Computed values

formula; case; theory; remark; binding energy (positive if bound) relative to 2 separate atoms of interstitial F 4.0 Å into the amorphous HfO2, Fermi level at the VBM of amorphous InGa3Zn2O8 [eV]; binding energy (positive if bound) relative to 2 separate atoms of interstitial F 4.0 Å into the amorphous HfO2, Fermi level at mid-gap of amorphous InGa3Zn2O8 [eV]; binding energy (positive if bound) relative to 2 separate atoms of interstitial F 4.0 Å into the amorphous HfO2, Fermi level at the CBM of amorphous InGa3Zn2O8 [eV]
near-interfacial V_O defect containing 2 added F atoms, a-HfO2 on a-InGa3Zn2O8; 5.8 Å into the a-HfO2 from interface 1; HSE; "one site in one model; a lower structure may be missing; not checked against measurements"; -4.44; 1.28; 1.64